Calculated properties

According to r²SCAN on HSE06 geometries, a complex of a carbon interstitial and indium on a lattice site in elemental silicon (Si) (charge 0, spin 1/2, about Cs symmetry, nucleus: Si with 1 C at 1.81 Å and 3 Si at 2.33 to 2.39 Å, 1.81 Å from the atom with the most spin) (remark: sensitive to the k-mesh) has a N↑ − N↓ in the atom's Voronoi cell of 0.011 electrons.